Computed values

crystal; space group; case; functional; remark; result
Bi3AlSe6; #160; -; rVV10; -; lowest ω_opt(Γ) (< 0 if imaginary) 18.42 cm-1
BaPdAs; #187; -; r²SCAN; doubtful: two programs disagree under PBEsol; "phonon contribution to the basal-plane electrical resistivity at 300 K 21.94 μΩ·cm; 300 K lattice-scattering resistivity along c 419.4 μΩ·cm; λep 0.507"
Al2PAsO8; #65; +3.6% shear strain between [001] and [100]; PBEsol; without LO-TO splitting; highest Γ-point phonon frequency 867 cm-1
SrCa2Sb2; #164; -; SevenNet-l3i5 (machine-learned potential); -; lowest ω_opt(Γ) (< 0 if imaginary) 62.88 cm-1
Zr3N; #167; -; SG4; -; average DOS within approximately ±0.2 eV of the Fermi level 0.806 states/eV per atom
TiRuRhIn; #216; -; LDA; -; average DOS within approximately ±0.2 eV of the Fermi level 0.148 states/eV per atom
BaMnWO6; #149; +2% uniaxial strain along [11-20]; PBEsol; without LO-TO splitting; highest Γ-point phonon frequency 778 cm-1
wurtzite-derived zinc silicon nitride; -; -1% biaxial strain in the (001) plane; TASK; -; calculated energy band gap 4.83 eV